Simulation summary

PdIn (space group Pm-3m) (at 9 GPa) was studied in GGA-PBEsol, where its mean atomic volume equals 16.2 A^3/atom. Si₄GeC₃ (space group P4̄3m, cubic) (+2% uniaxial strain along [111], other dimensions held) was studied in PW91, where its calculated VBM–CBM gap equals 0.00 eV.